The reaction N-H* + Ru(EtCp)2 → N-Ru(EtCp)* + EtCpH (Ru(EtCp)2 = bis(ethylcyclopentadienyl)ruthenium) on monoclinic HfO2(001) after amination to coverages of 3.8 nm⁻² bridging NH2 and 3.8 nm⁻² bridging OH (1.06 nm² cell, gas at 10 Pa) was studied in transition-state theory on rev-vdW-DF2//r2SCAN+rVV10 (remark: this method missed its lab check on sticking probabilities; crowded by its periodic images; the slab has a lower form; with estimated vibrations), where its log10 k_fwd (k_fwd in s⁻¹, adsorbed reactant) at 250 °C equals -10.2.

Mo(CO)6 adsorbed on a full inhibitor layer of butanoic acid (bound by nPrCOOH → C4H7O2* + ½ H2; 5.6 per nm²), less one molecule per cell, on TiN (100), bare (1.78 nm² cell, gas at 10 Pa) was studied in transition-state theory on r2SCAN+rVV10 (remark: not checked against measurements; with estimated vibrations), where its log10 of the equilibrium fractional coverage of the molecular (non-dissociated) precursor state at 250 °C, ignoring its reactions equals -9.6.

Within transition-state theory on optB88-vdW//r2SCAN+rVV10, bis(ethylcyclopentadienyl)ruthenium adsorbed on a full inhibitor layer of butanethiol (bound by BuSH → C4H9S* + H*; 0.7 per nm²) on dried amorphous SiO2, with strained, exposed Si and 1.4 free OH per nm² (1.45 nm² cell) (remark: not checked against measurements; one patch of a glass that a learned potential made; the slab has a lower form; with estimated vibrations) is found to have an Arrhenius parameter E_a of molecular desorption at 250 °C of 1.02 eV, a log10 of the rate coefficient for molecular desorption in s⁻¹ at 150 °C of 6.0, a log10 of the rate coefficient for molecular desorption in s⁻¹ at 250 °C of 8.4 and a log10 of the rate coefficient for molecular desorption in s⁻¹ at 350 °C of 9.9.

Within rev-vdW-DF2//r2SCAN+rVV10, the reaction W(CO)6 → W(CO)5* + CO* at a full inhibitor layer of aniline (bound by aniline → C6H6N* + ½ H2; 2.7 per nm²), less one molecule per cell, on bare W(110) (1.48 nm² cell) (remark: not checked against measurements; other bonds change too) is found to have a reaction energy before product desorption, relative to the separated reactants of -3.64 eV.

Within r2SCAN+rVV10, the reaction Ru(tmm)(CO)3 → Ru(tmm)(CO)2* + CO* (Ru(tmm)(CO)3 = tricarbonyl(trimethylenemethane)ruthenium) on Ru(0001), with a full layer of H in fcc hollows (1.01 nm² cell) (remark: this method missed its lab check on barriers) is found to have an activation barrier relative to the adsorbed state of 1.35 eV and a transition-state level, with the zero of energy at the separated reactants of 0.82 eV.